DFT results

When ordered Cs0.5K0.5H [P4/mmm] is calculated with PET-OMAD-S (machine-learned potential) (remark: doubtful: the cell and its end members may not have kept one structure), the mixing energy relative to KH and CsH in the Fm-3m structure is 32.18 meV/atom.